First-principles data

Fe6Cr2MoMn3 (Immm, #71)
functional: r2SCAN
remark: doubtful
energy of mixing from Fe2CrMn and Fe2MoMn in the Fm-3m structure: 3.781 meV/atom
Poisson's ratio (Hill average): 0.347
longitudinal speed of sound in a polycrystal: 4.410 km/s
transverse speed of sound in a polycrystal: 2.137 km/s
elastic Debye temperature: 308.6 K